Simulation summary

Calculations on wurtzite GaN with Zn on 16.7% of the cation sites and Zr on 16.7% of the cation sites (stress-free, one quasi-random Ga32Zn8Zr8N48 cell, single domain) with r2SCAN+rVV10 (remark: not checked against measurements) yield an e33 of 1.78 C/m2, an e31 of -0.53 C/m2, an e15 of -0.29 C/m2 and an effective thin-film piezoelectric coefficient e31,f of -1.30 C/m2.
Calculations on wurtzite-type GaN containing Hf at 18.8% of cation sites and charge-balancing cation vacancies at 6.25% of cation sites (unstressed single-domain crystal, disorder represented by a single Ga36Hf9N48 quasirandom cell) with DFT-LDA (remark: not checked against measurements; functionals disagree widely) yield an e33 of 1.43 C/m2.
With DFT-LDA, we obtain for Ce-alloyed polar Pca2₁ ZrO2 with Ce on 6.25% of cation sites ((111) film with ε_xx = ε_yy = 0% in the film plane, one quasirandom Zr30Ce2O64 supercell, monodomain, index 1 for the long axis, index 3 for the polarization direction relative to fluorite) (remark: not checked against measurements) an e33 of -1.84 C/m2, an e31 of -1.11 C/m2, an e32 of -1.69 C/m2, an e15 of -0.12 C/m2 and an e24 of 0.79 C/m2.
With hybrid DFT (HSE06), we obtain for polar orthorhombic (Pca21) Hf0.5Zr0.5O2 with Y on 3.12% of the cation sites, Ga on 3.12% of the cation sites and compensating vacancies on 1.56% of the O sites (stress-free, one quasi-random Hf15Zr15YGaO63 cell, single domain, axis 1 the long one and 3 along the polarization as counted from fluorite) (remark: not checked against measurements) an e33 of -1.10 C/m2, an e31 of -1.67 C/m2, an e32 of -1.38 C/m2, an e15 of -0.24 C/m2 and an e24 of 0.62 C/m2.
Calculations on polar orthorhombic (Pca21) HfO2 with Fe on 18.8% of the cation sites and compensating vacancies on 4.69% of the O sites (fully relaxed, one Hf26Fe6O61 special quasirandom structure (SQS), single-domain, x_1 along the long axis and x_3 along P, with P referenced to fluorite) with DFT (r2SCAN) (remark: not checked against measurements) yield an e33 of -1.38 C/m2, an e31 of -1.82 C/m2, an e32 of -1.39 C/m2, an e15 of -0.17 C/m2 and an e24 of 0.53 C/m2.
Calculations on polar orthorhombic (Pca21) ZrO2 with N on 3.12% of the anion sites and F on 3.12% of the anion sites (no applied stress, Zr32O60N2F2 model cell, single-domain crystal, axis convention: 1 the longest axis, 3 parallel to P on the fluorite-referenced branch) with r2SCAN+rVV10 (remark: not checked against measurements) yield an e33 of -1.34 C/m2, an e31 of -1.53 C/m2, an e32 of -1.73 C/m2, an e15 of -0.26 C/m2 and an e24 of 0.66 C/m2.
With DFT-LDA, we obtain for Ce-alloyed polar Pca2₁ Hf0.5Zr0.5O2 with Ce on 18.8% of cation sites (fully relaxed, one Hf13Zr13Ce6O64 special quasirandom structure (SQS), single-domain, x_1 along the long axis and x_3 along P, with P referenced to fluorite) (remark: not checked against measurements) an e33 of -1.37 C/m2, an e31 of -0.44 C/m2, an e32 of -1.14 C/m2, an e15 of 0.01 C/m2 and an e24 of 0.79 C/m2.
Calculations on wz-GaN with a cation-site La concentration of 33.3% (single-domain (0001) epitaxial film, +3% biaxial strain, alloy modeled by one Ga32La16N48 SQS) with DFT (r2SCAN) (remark: not checked against measurements) yield an e33 of 1.10 C/m2, an e31 of -0.57 C/m2, an e15 of -0.56 C/m2 and an effective thin-film piezoelectric coefficient e31,f of -1.12 C/m2.
Calculations on wz-ZnO with a cation-site Be concentration of 16.7% (unstressed single-domain crystal, disorder represented by a single Zn40Be8O48 quasirandom cell) with DFT-LDA (remark: not checked against measurements) yield an e33 of 1.21 C/m2, an e31 of -0.64 C/m2, an e15 of -0.49 C/m2 and an effective thin-film piezoelectric coefficient e31,f of -1.21 C/m2.
With DFT (PBEsol), we obtain for wz-Al0.67Sc0.33N with a cation-site Lu concentration of 8.33% (unstressed single-domain crystal, disorder represented by a single Al28Sc16Lu4N48 quasirandom cell) (remark: not checked against measurements) an e33 of 2.86 C/m2, an e31 of -0.78 C/m2, an e15 of -0.24 C/m2 and an effective thin-film piezoelectric coefficient e31,f of -3.08 C/m2.
Calculations on polar orthorhombic (Pca21) HfO2 with La on 18.8% of the cation sites and compensating vacancies on 4.69% of the O sites (fully relaxed, one Hf26La6O61 special quasirandom structure (SQS), single-domain, x_1 along the long axis and x_3 along P, with P referenced to fluorite) with r2SCAN+rVV10 (remark: not checked against measurements; the polar phase is strongly distorted) yield an e33 of -0.89 C/m2, an e31 of -0.96 C/m2, an e32 of -0.68 C/m2, an e15 of 0.11 C/m2 and an e24 of 0.41 C/m2.
With DFT (PBEsol), we obtain for wurtzite ZnO with Cd on 16.7% of the cation sites (stress-free, one quasi-random Zn40Cd8O48 cell, single domain) (remark: not checked against measurements; the gap is narrow, which makes responses unsure) an e33 of 1.31 C/m2, an e31 of -0.65 C/m2, an e15 of -0.51 C/m2 and an effective thin-film piezoelectric coefficient e31,f of -1.38 C/m2.
With r2SCAN+rVV10, we obtain for wz-Al0.67Sc0.33N with a cation-site Y concentration of 8.33% (single-domain (0001) epitaxial film, +2% biaxial strain, alloy modeled by one Al28Sc16Y4N48 SQS) (remark: not checked against measurements) an e33 of 3.32 C/m2, an e31 of -0.75 C/m2, an e15 of -0.14 C/m2 and an effective thin-film piezoelectric coefficient e31,f of -3.53 C/m2.
Calculations on wurtzite ZnO with Ca on 41.7% of the cation sites (stress-free, one quasi-random Zn28Ca20O48 cell, single domain) with DFT-LDA (remark: not checked against measurements) yield an e33 of 2.42 C/m2, an e31 of -0.66 C/m2, an e15 of -0.34 C/m2 and an effective thin-film piezoelectric coefficient e31,f of -3.27 C/m2.
With DFT (r2SCAN), we obtain for Ti-alloyed polar Pca2₁ HfO2 with Ti on 6.25% of cation sites ((001) film with ε_xx = ε_yy = -2% in the film plane, one quasirandom Hf30Ti2O64 supercell, monodomain, index 1 for the long axis, index 3 for the polarization direction relative to fluorite) (remark: not checked against measurements) an e33 of -0.64 C/m2, an e31 of -1.33 C/m2, an e32 of -1.62 C/m2, an e15 of -0.15 C/m2 and an e24 of 0.83 C/m2.
With DFT (r2SCAN), we obtain for wurtzite-phase ZnO in which sulfur occupies 4.17% of the anion positions (Zn48O46S2 supercell, zero stress, monodomain) (remark: not checked against measurements) an e33 of 1.23 C/m2, an e31 of -0.61 C/m2, an e15 of -0.48 C/m2 and an effective thin-film piezoelectric coefficient e31,f of -1.22 C/m2.
With DFT-LDA, we obtain for polar orthorhombic (Pca21) Hf0.5Zr0.5O2 with Gd on 6.25% of the cation sites and compensating vacancies on 1.56% of the O sites ((001) film with ε_xx = ε_yy = +2% in the film plane, one quasirandom Hf15Zr15Gd2O63 supercell, monodomain, index 1 for the long axis, index 3 for the polarization direction relative to fluorite) (remark: not checked against measurements) an e33 of -2.07 C/m2, an e31 of -1.96 C/m2, an e32 of -1.69 C/m2, an e15 of -0.38 C/m2 and an e24 of 0.56 C/m2.
Calculations on polar orthorhombic (Pca21) ZrO2 with Ba on 3.12% of the cation sites and compensating vacancies on 1.56% of the O sites ((001) film at -2% biaxial strain, one quasi-random Zr31BaO63 cell, single domain, axis 1 the long one and 3 along the polarization as counted from fluorite) with DFT (r2SCAN) (remark: not checked against measurements; functionals disagree widely) yield an e33 of -0.79 C/m2.
With DFT (r2SCAN), we obtain for wurtzite AlN with Zn on 6.25% of the cation sites and W on 2.08% of the cation sites (stress-free, one quasi-random Al44Zn3WN48 cell, single domain) (remark: not checked against measurements) an e33 of 1.48 C/m2, an e31 of -0.57 C/m2, an e15 of -0.28 C/m2 and an effective thin-film piezoelectric coefficient e31,f of -1.02 C/m2.
With DFT (PBEsol), we obtain for polar orthorhombic (Pca21) HfO2 with Ca on 6.25% of the cation sites and compensating vacancies on 3.12% of the O sites (fully relaxed, one Hf30Ca2O62 special quasirandom structure (SQS), single-domain, x_1 along the long axis and x_3 along P, with P referenced to fluorite) (remark: not checked against measurements) an e33 of -1.11 C/m2, an e31 of -1.11 C/m2, an e32 of -1.36 C/m2, an e15 of -0.18 C/m2 and an e24 of 0.56 C/m2.
Calculations on wz-GaN with a cation-site La concentration of 16.7% (single-domain (0001) epitaxial film, +3% biaxial strain, alloy modeled by one Ga40La8N48 SQS) with DFT (r2SCAN) (remark: not checked against measurements) yield an e33 of 1.21 C/m2, an e31 of -0.24 C/m2, an e15 of -0.24 C/m2 and an effective thin-film piezoelectric coefficient e31,f of -0.65 C/m2.
Calculations on wz-ZnO with a cation-site Mg concentration of 33.3% (single-domain (0001) epitaxial film, -3% biaxial strain, alloy modeled by one Zn32Mg16O48 SQS) with DFT (r2SCAN) (remark: not checked against measurements) yield an e33 of 0.99 C/m2, an e31 of -0.77 C/m2, an e15 of -0.61 C/m2 and an effective thin-film piezoelectric coefficient e31,f of -1.20 C/m2.
Calculations on polar orthorhombic (Pca21) ZrO2 with Y on 6.25% of the cation sites and Ta on 6.25% of the cation sites (stress-free, one quasi-random Zr28Y2Ta2O64 cell, single domain, axis 1 the long one and 3 along the polarization as counted from fluorite) with DFT-LDA (remark: not checked against measurements) yield an e33 of -1.79 C/m2, an e31 of -1.24 C/m2, an e32 of -1.66 C/m2, an e15 of -0.17 C/m2 and an e24 of 0.80 C/m2.
With hybrid DFT (HSE06), we obtain for wurtzite-type Zn0.67Mg0.33O containing Y at 4.17% of cation sites and charge-balancing cation vacancies at 2.08% of cation sites (unstressed single-domain crystal, disorder represented by a single Zn29Mg16Y2O48 quasirandom cell) (remark: not checked against measurements) an e33 of 1.54 C/m2, an e31 of -0.50 C/m2, an e15 of -0.36 C/m2 and an effective thin-film piezoelectric coefficient e31,f of -1.37 C/m2.
With r2SCAN+rVV10, we obtain for wz-AlN with a cation-site Sc concentration of 16.7% (single-domain (0001) epitaxial film, -1% biaxial strain, alloy modeled by one Al40Sc8N48 SQS) (remark: not checked against measurements) an e33 of 1.72 C/m2, an e31 of -0.73 C/m2, an e15 of -0.36 C/m2 and an effective thin-film piezoelectric coefficient e31,f of -1.43 C/m2.
With r2SCAN+rVV10, we obtain for polar orthorhombic (Pca21) HfO2 with Ca on 6.25% of the cation sites and compensating vacancies on 3.12% of the O sites ((001) film with ε_xx = ε_yy = +2% in the film plane, one quasirandom Hf30Ca2O62 supercell, monodomain, index 1 for the long axis, index 3 for the polarization direction relative to fluorite) (remark: not checked against measurements) an e33 of -1.80 C/m2, an e31 of -2.53 C/m2, an e32 of -1.79 C/m2, an e15 of -0.54 C/m2 and an e24 of 0.33 C/m2.
With DFT (PBEsol), we obtain for wz-GaN with a cation-site Lu concentration of 33.3% (single-domain (0001) epitaxial film, -2% biaxial strain, alloy modeled by one Ga32Lu16N48 SQS) (remark: not checked against measurements) an e33 of 1.10 C/m2, an e31 of -0.58 C/m2, an e15 of -0.41 C/m2 and an effective thin-film piezoelectric coefficient e31,f of -1.12 C/m2.
With DFT (r2SCAN), we obtain for wurtzite AlN with 12.5% Mg and 12.5% Si on the cation sublattice (unstressed single-domain crystal, disorder represented by a single Al36Mg6Si6N48 quasirandom cell) (remark: not checked against measurements) an e33 of 1.43 C/m2, an e31 of -0.56 C/m2, an e15 of -0.30 C/m2 and an effective thin-film piezoelectric coefficient e31,f of -0.98 C/m2.
With DFT-LDA, we obtain for Si-alloyed polar Pca2₁ Hf0.5Zr0.5O2 with Si on 6.25% of cation sites ((111) film with ε_xx = ε_yy = 0% in the film plane, one quasirandom Hf15Zr15Si2O64 supercell, monodomain, index 1 for the long axis, index 3 for the polarization direction relative to fluorite) (remark: not checked against measurements) an e33 of -1.62 C/m2, an e31 of -1.38 C/m2, an e32 of -1.45 C/m2, an e15 of -0.15 C/m2 and an e24 of 1.15 C/m2.
Calculations on wz-GaN with a cation-site Y concentration of 33.3% (single-domain (0001) epitaxial film, -3% biaxial strain, alloy modeled by one Ga32Y16N48 SQS) with r2SCAN+rVV10 (remark: not checked against measurements) yield an e33 of 1.00 C/m2, an e31 of -0.85 C/m2, an e15 of -0.72 C/m2 and an effective thin-film piezoelectric coefficient e31,f of -1.32 C/m2.
With DFT (PBEsol), we obtain for wurtzite Al0.67Sc0.33N with B on 16.7% of the cation sites ((0001) film at +1% biaxial strain, one quasi-random Al24Sc16B8N48 cell, single domain) (remark: not checked against measurements) an e33 of 2.92 C/m2, an e31 of -0.52 C/m2, an e15 of -0.23 C/m2 and an effective thin-film piezoelectric coefficient e31,f of -2.60 C/m2.
With DFT-LDA, we obtain for wurtzite Al0.75Sc0.25N with 8.33% Ca and 8.33% Ti on the cation sublattice (unstressed single-domain crystal, disorder represented by a single Al28Sc12Ti4Ca4N48 quasirandom cell) (remark: not checked against measurements) an e33 of 2.74 C/m2, an e31 of -0.74 C/m2, an e15 of -0.27 C/m2 and an effective thin-film piezoelectric coefficient e31,f of -2.78 C/m2.